Simulation summary

| crystal | space group | functional | hole-band spin splitting [meV] | valence-band spin-splitting coefficient α [eV Å] | energy separation of the spin-split conduction bands [meV] | conduction-band spin-splitting coefficient α [eV Å] |
|---|---|---|---|---|---|---|
| RbHf2Br9 | P2/c | r2SCAN + spin-orbit coupling | 0.00 | 0.00 | 0.00 | 0.00 |
| C12H9Cl4N2O2 | P-1, no. 2 | r2SCAN + spin-orbit coupling | 0.00 | 0.00 | 0.00 | 0.00 |